Computed values

## a-HfAl2O5, reaction Al-O + H2 → Al-H + H-O of one molecule with one Al-O bond, at one 1.73 Å Al–O bond chosen for a low-energy product, with the attacked Al bonded to 4 O and the leaving O bonded to 3 Al at 116° and 125° to the bond, in the product
r²SCAN+rVV10 results
remark: a learned potential made the glass; other bonds change too; the attacked bond doesn't fully break
Bader effective charge of the Al being attacked: 2.48 e
Bader charge on the leaving O atom: -1.51 e
Bader charge on the attacking H atom of the molecule: -0.68 e
net Bader charge on the transferring H: 0.64 e

## amorphous LaAlO3, reaction Al-O + CH3OH → Al-OCH3 + H-O of one molecule with one Al-O bond, at one 1.78 Å bond picked for a low transition state and for a low product, with the attacked Al bonded to 4 O, and the leaving O to 3 Al and 1 La at angles of 91°, 92° and 175° to the bond, with the molecule beside it, before it reacts
r²SCAN+rVV10 results
remark: a learned potential made the glass
Bader effective charge of the Al being attacked: 2.49 e
Bader charge on the leaving O atom: -1.64 e
partial charge (Bader) on the molecule's O: -1.28 e
net Bader charge on the transferring H: 0.65 e

## amorphous Al2SiO5, reaction Al-O + HCl → Al-Cl + H-O of one molecule with one Al-O bond, at one 1.92 Å bond picked for a low transition state, with the attacked Al bonded to 5 O, and the leaving O to 3 Al at angles of 124° and 127° to the bond, at the transition state
r²SCAN+rVV10 results
remark: a learned potential made the glass
Bader effective charge of the Al being attacked: 2.51 e
Bader charge on the leaving O atom: -1.61 e
partial charge (Bader) on the molecule's Cl: -0.49 e
net Bader charge on the transferring H: 0.42 e